DFT results

## tetragonal BeHgZn2Te4 [#115], ordering with Pmm2 symmetry, 57% of pairs unlike
PET-OMat-S+D3(BJ) (machine-learned potential) results
average volume per atom: 28.1 A^3/atom

## rock-salt TaC, ε_biax = -2.4% in the (001) plane, all other strains zero
PET-OMAD-S (machine-learned potential) results
remark: without LO-TO splitting
maximum zone-center phonon frequency (no LO-TO splitting): 647 cm-1

## trigonal Al4Se3S [#156]
DFT-LDA results
elastic modulus C13: 9.95 GPa
elastic modulus C33: 35.00 GPa
elastic modulus C44: 7.67 GPa

## cubic RuNi2Cd [#225]
SevenNet-l3i5 (machine-learned potential) results
lowest ω_opt(Γ) (< 0 if imaginary): 105.0 cm-1